Computed values

Y$_{3}$GaO$_{6}$ in R3; GGA-PBEsol; atomic volume: 12.9 Å³/atom